Formula & Symmetry & Theory & Highest plasma frequency [eV] & Ratio of the highest to the middle plasma frequency \\
\hline
NbNiTe$_5$ & Cmcm & r2SCAN+rVV10 & 4.05 & 1.5 \\
rutile-type tantalum dioxide & - & r2SCAN+rVV10 & 7.67 & 2.5 \\